Simulation summary

Compound & Functional & Δz of Cu from the topmost clean-surface atoms (positive outward) [Å] & Displacement Δr of Cu from its nominal lattice site [Å] & Shortest Cu–Si distance [Å] & Shortest Cu–Ta distance [Å] & Bader charge on Cu [e] & Maximal displacement magnitude among host atoms [Å] \\
\hline
Cu in place of one Si atom 1.9 Å below the Si-terminated TaSi2(10-12) surface & rev-vdW-DF2 & -2.03 & 0.16 & 2.43 & 2.63 & -0.41 & 0.26 \\